DFT results

crystal & space group & system & method & remark & result \\
\hline
CaCo4O8 & R-3m & -1% uniaxial strain along [0001] & PET-OMat-S (machine-learned potential) & - & energy relative to the unstrained cell 0.416 meV/atom; uniaxial stress, positive in tension -1.097 GPa \\
C2GePb & #115 & ε_[110] = -1%, uniaxial & r²SCAN & - & energy relative to the unstrained cell 0.835 meV/atom; uniaxial stress, positive in tension -1.700 GPa \\
LaCuOSe & P4/nmm & +1% biaxial strain in the (110) plane & PBE & - & energy relative to the unstrained cell 1.077 meV/atom \\
N6Nb2Ti3Zr & #123 & ε_[100] = +1.5%, uniaxial & PET-MAD-S 1.6 (machine-learned potential) & - & energy relative to the unstrained cell 2.003 meV/atom; uniaxial stress, positive in tension 3.994 GPa \\
Ir3Co5 & Fmm2 & -3.6% biaxial strain in the (100) plane, other dimensions held & PBEsol & doubtful & energy relative to the unstrained cell 70.61 meV/atom \\
CdHgSe2 & P-4m2 & -1.5% biaxial strain in the (001) plane & PET-OMat-S (machine-learned potential) & - & energy relative to the unstrained cell 1.632 meV/atom; mean in-plane stress, positive in tension -0.584 GPa \\
Pb2HfTiO6 & Fm-3m & +2.4% uniaxial strain along [110], other dimensions held & PBEsol & - & energy relative to the unstrained cell 4.404 meV/atom; uniaxial stress, positive in tension 5.051 GPa \\
FeCoNi2B2 & Fmm2 & +2.25% shear strain between [100] and [010] & SevenNet-l3i5 (machine-learned potential) & - & energy relative to the unstrained cell 1.357 meV/atom; shear stress 2.202 GPa \\
Ge2MoNbSi2 & #22 & ε_[100] = -2.25%, uniaxial & CHGNet 0.3.0 (machine-learned potential) & - & energy relative to the unstrained cell 1.678 meV/atom; uniaxial stress, positive in tension -1.483 GPa \\
Ge7Si & #215 & +0.8% equibiaxial strain in (111) & PBEsol & - & energy relative to the unstrained cell 1.457 meV/atom; mean in-plane stress, positive in tension 1.344 GPa \\
LaAgSTe & P21/c & +1.6% biaxial strain in the (010) plane, other dimensions held & LDA & - & energy relative to the unstrained cell 5.650 meV/atom; mean in-plane stress, positive in tension 2.259 GPa \\
PtHg2 & P4/mmm & +3% uniaxial strain along [110], other dimensions held & PET-MAD-S 1.6 (machine-learned potential) & - & energy relative to the unstrained cell 6.550 meV/atom; uniaxial stress, positive in tension 3.041 GPa \\
cesium hexafluorotitanate & #164 & ε_[1-100] = -2.4%, uniaxial & LDA & - & energy relative to the unstrained cell 1.284 meV/atom; uniaxial stress, positive in tension -1.039 GPa \\
Fe2Co3Pt3 & P-4m2 & +1.6% biaxial strain in the (001) plane, other dimensions held & CHGNet 0.3.0 (machine-learned potential) & - & energy relative to the unstrained cell 5.235 meV/atom; mean in-plane stress, positive in tension 3.954 GPa \\
lanthanum lutetium oxide & #156 & ε_[0001] = -1.6%, uniaxial & PBE+D3(BJ) & - & energy relative to the unstrained cell 1.340 meV/atom; uniaxial stress, positive in tension -1.759 GPa \\
PtNi3Si4 & Cmc21 & +1.6% uniaxial strain along [010] & GFN1-xTB (tight binding) & doubtful: it relaxed to a cell whose proportions differ from the given one's by over 8% & energy relative to the unstrained cell 0.838 meV/atom; uniaxial stress, positive in tension 0.896 GPa \\
zincblende gallium phosphide & #216 & +2.4% equibiaxial strain in (001) & r2SCAN+D3(BJ) & - & energy relative to the unstrained cell 10.36 meV/atom; mean in-plane stress, positive in tension 3.359 GPa \\
GeSi3 & #10 & ε_[100] = -1%, uniaxial & GFN1-xTB (tight binding) & - & energy relative to the unstrained cell 1.043 meV/atom; uniaxial stress, positive in tension -1.477 GPa \\
HfNbO4 & #59 & +1.5% equibiaxial strain in (001) & r2SCAN+rVV10 & - & energy relative to the unstrained cell 9.170 meV/atom; mean in-plane stress, positive in tension 8.887 GPa \\
AgCuNa2O4 & #38 & +1.5% equibiaxial strain in (100) & PBE & - & energy relative to the unstrained cell 1.387 meV/atom; mean in-plane stress, positive in tension 1.223 GPa \\
cuprous chromite & #12 & +1% equibiaxial strain in (001) & PET-OMat-S (machine-learned potential) & doubtful & energy relative to the unstrained cell 1.564 meV/atom; mean in-plane stress, positive in tension 2.187 GPa \\
MgCdSn2O6 & R3 & +5.4% shear strain between [11-20] and [0001] & MACE-MPA-0 (machine-learned potential) & - & energy relative to the unstrained cell 4.786 meV/atom; shear stress 2.255 GPa \\
CNb2O & #187 & [11-20]–[1-100] shear strain: +3% & CHGNet 0.3.0 (machine-learned potential) & - & energy relative to the unstrained cell 1.692 meV/atom; shear stress 1.430 GPa \\
Ba2O6SnTi & #99 & +2% equibiaxial strain in (001) & PBE & doubtful & energy relative to the unstrained cell 8.889 meV/atom \\
Ag3Li4NaS4 & #215 & +2% equibiaxial strain in (001) & LDA & - & energy relative to the unstrained cell 3.761 meV/atom; mean in-plane stress, positive in tension 1.696 GPa \\
cubic double perovskite AlO6SbSr2 & - & ε_[110] = +0.75%, uniaxial & PBE+D4 & - & energy relative to the unstrained cell 0.560 meV/atom; uniaxial stress, positive in tension 1.954 GPa \\
CdTe2Zn & #31 & +2% equibiaxial strain in (001) & MACE-MPA-0 (machine-learned potential) & - & energy relative to the unstrained cell 6.423 meV/atom; mean in-plane stress, positive in tension 1.508 GPa \\
N2NbTa & #174 & +1.5% equibiaxial strain in (0001) & PET-MAD-S 1.6 (machine-learned potential) & - & energy relative to the unstrained cell 9.892 meV/atom; mean in-plane stress, positive in tension 9.039 GPa \\
CuMgO2 & #187 & +2% equibiaxial strain in (0001) & PET-OMat-S (machine-learned potential) & - & energy relative to the unstrained cell 5.392 meV/atom; mean in-plane stress, positive in tension 3.667 GPa \\
InN3Sc2 & #12 & biaxially strained by +2.4% in the (001) plane, cell otherwise fixed & PBE & - & energy relative to the unstrained cell 16.91 meV/atom; mean in-plane stress, positive in tension 9.075 GPa \\
tetragonal lead titanate & #99 & +0.8% equibiaxial strain in (001) & PET-MAD-S 1.6 (machine-learned potential) & - & energy relative to the unstrained cell 0.802 meV/atom; mean in-plane stress, positive in tension 1.191 GPa \\
chalcopyrite copper gallium diselenide & - & -0.8% equibiaxial strain in (001) & SevenNet-0 (machine-learned potential) & - & energy relative to the unstrained cell 0.508 meV/atom; mean in-plane stress, positive in tension -0.451 GPa \\